DFT (r2SCAN) run on InGaZnO4 in the amorphous phase, O atom (bonded to 2 In and 1 Ga; 2.60 Å from the defect) at an O vacancy (charge 0; the missing O was bonded to 3 In and 1 Zn; nearest metals In at 1.7 Å, Zn at 1.7 Å, In at 2.3 Å, In at 2.6 Å and Ga at 3.6 Å) (remark: such values missed their lab check; a learned potential made the glass) finished: ¹⁷O quadrupole coupling C_Q (eQV_zz/h) = 6.15 MHz, asymmetry η_Q of the quadrupole coupling tensor = 0.52